Calculated properties

crystal  case  theory  remark  result
Me2NNH2 adsorbed on hydroxylated α-Al2O3(0001), with 15.3 bridging OH per nm²  adsorbed without dissociation, 0.73/nm²  ωB97M-V//r2SCAN+rVV10  not checked against measurements  adsorption energy (negative if bound) -0.84 eV
InMe3 adsorbed on Si(110), with one H on each top Si atom  coverage 0.80 per nm², intact  rev-vdW-DF2//r2SCAN+rVV10  not checked against measurements  adsorption energy (negative if bound) -0.44 eV
H₂ adsorbed on the Ru(0001) surface with 1.3 preadsorbed Cp ligands per nm²  periodic surface cell of 1.59 square nanometres  rev-vdW-DF2  this method missed its lab check on clean surfaces  adsorption energy (negative if bound) -0.48 eV
adsorbed WF₆ on β-Si₃N₄(0001) with surface densities of 6.0 nm⁻² NH₂ and 6.0 nm⁻² NH  adsorbed without dissociation, 0.67/nm²  RPBE-D3//r2SCAN+rVV10  not checked against measurements  adsorption energy (negative if bound) -0.74 eV
Mo(NMe2)4 adsorbed on bare TiN(100)  adsorbed without dissociation, 0.86/nm²  rev-vdW-DF2  the same calculation in r2SCAN+rVV10 missed its lab check  adsorption energy (negative if bound) -2.58 eV
pyrrole adsorbed on α-cristobalite SiO2(101) with 2.4 OSiMe3 and 2.4 OH per nm²  adsorbed without dissociation, 0.61/nm²  r2SCAN+rVV10  not checked against measurements; one of several forms of this termination  adsorption energy (negative if bound) -0.63 eV
HfF₄ on the hydroxylated (001) facet of anatase-phase TiO₂ carrying 4.7 terminal OH groups per nm²  adsorbed without dissociation, 0.78/nm²  ωB97M-V//r2SCAN+rVV10  not checked against measurements; the real surface's reconstruction is left out  adsorption energy (negative if bound) -2.58 eV
iPrOH adsorbed on bare β-Ga2O3(010)  adsorbed without dissociation, 0.73/nm²  ωB97M-V//r2SCAN+rVV10  the surface is metastable, as it has a lower form  adsorption energy (negative if bound) -2.07 eV
AlCl3 adsorbed on a free monolayer of WS2  coverage 0.72 per nm², intact  RPBE-D3//r2SCAN+rVV10  not checked against measurements; counts from the monomer, though the vapour can be largely dimers  adsorption energy (negative if bound) -0.80 eV
Mo(PhEt)2 adsorbed on Mo(110) precovered with 9.1 O per nm²  1.75 nm² cell, PhEt: ethylbenzene  RPBE//rev-vdW-DF2  the same calculation in rev-vdW-DF2 missed its lab check on clean surfaces; includes a transfer of charge that depends on the cell, and is probably overstated  adsorption energy (negative if bound) -0.30 eV
CH₃NH₂ surface species on an Al₃Ta(110) slab with aluminum termination  -  RPBE//rev-vdW-DF2  the same calculation in rev-vdW-DF2 missed its lab check  adsorption energy (negative if bound) -0.61 eV; formation energy (against CH4(g), NH3(g) and H2(g)) 0.55 eV
HF adsorbed on 4H-SiC(0001), with one H on each top Si atom  coverage 1.02 per nm², intact  r2SCAN+rVV10  not checked against measurements  adsorption energy (negative if bound) -0.11 eV
pyridine adsorbed on Ge(100)-(2×1), with one OH and one H on each dimer, and every OH on the same side of the row  adsorbed without dissociation, 0.78/nm²  HSE06-D3//r2SCAN+rVV10  not checked against measurements  adsorption energy (negative if bound) -0.71 eV
PtF3 adsorbed on Si-terminated PtSi(011) (axes b < a < c)  -  rev-vdW-DF2  this method missed its lab check; some starts fell apart, so it may be short-lived  adsorption energy (negative if bound) -5.25 eV; formation energy (against Pt(s), HF(g) and H2(g)) 0.50 eV
SiH₄ on bare beta-Mo₂N(001)  adsorbed without dissociation, 0.69/nm²  vdW-DF2  the same calculation in r2SCAN+rVV10 missed its lab check; the surface is metastable, as it has a lower form; at best metastable, as a reacted form is lower in r2SCAN+rVV10  adsorption energy (negative if bound) -0.17 eV
ClF₃ on hydroxyl-covered wurtzite ZnO (101̄0) with μ1-OH, bridging OH and H₂O densities of 3.0, 3.0 and 3.0 nm⁻², respectively  adsorbed without dissociation, 0.75/nm²  r2SCAN+rVV10  not checked against measurements; partly dissociated, with a bond stretched by over 18%; at best metastable, as a reacted form is lower in r2SCAN+rVV10; a bond of the surface opens  adsorption energy (negative if bound) -1.23 eV
benzene adsorbed on bare monoclinic WO3(001)  adsorbed without dissociation, 0.92/nm²  rev-vdW-DF2//r2SCAN+rVV10  -  adsorption energy (negative if bound) -0.45 eV
SiH3(NEt2) adsorbed on Ir(111), with a quarter layer of O in fcc hollows (2×2)  adsorbed without dissociation, 0.98/nm²  rev-vdW-DF2  not checked against measurements; at best metastable, as a reacted form is lower in r2SCAN+rVV10  adsorption energy (negative if bound) -1.04 eV
OH on clean Si₀.₅Ge₀.₅(100)-p(2×2) with buckled dimers  adsorbed without dissociation, 0.82/nm²  RPBE-D3//r2SCAN+rVV10  the same calculation in r2SCAN+rVV10 missed its lab check; one random arrangement of the alloy  adsorption energy (negative if bound) -3.95 eV
SiH3(NMe2) adsorbed on fluorinated monoclinic HfO2(001), with 7.6 bridging F per nm²  adsorbed without dissociation, 0.95/nm²  r2SCAN+rVV10  not checked against measurements; one of several forms of this termination; the surface is metastable, as it has a lower form; at best metastable, as a reacted form is lower in r2SCAN+rVV10  adsorption energy (negative if bound) -1.33 eV
tBuOH adsorbed on bare Rh(111)  coverage 1.01 per nm², intact  vdW-DF2  the same calculation in r2SCAN+rVV10 missed its lab check  adsorption energy (negative if bound) -0.65 eV
H₂O on p(2×1)-O/W(110), 0.5 ML O in threefold hollows  adsorbed without dissociation, 0.88/nm²  vdW-DF2  not checked against measurements  adsorption energy (negative if bound) -0.49 eV
SiHCl₃ on fluorinated monoclinic ZrO₂(1̄11) with 18.0 F/nm²  adsorbed without dissociation, 0.75/nm²  HSE06-D3//r2SCAN+rVV10  not checked against measurements; the surface is metastable, as it has a lower form  adsorption energy (negative if bound) -0.58 eV
SiH₄ on unpassivated, bare Cu(110)  adsorbed without dissociation, 0.93/nm²  RPBE  the same calculation in r2SCAN+rVV10 missed its lab check; at best metastable, as a reacted form is lower in r2SCAN+rVV10  adsorption energy (negative if bound) -0.13 eV